Calculated properties

Within r²SCAN with spin–orbit coupling, SrLa4Si3O13 [P63] is found to have a bandgap (r2SCAN, SOC included) of 5.18 eV.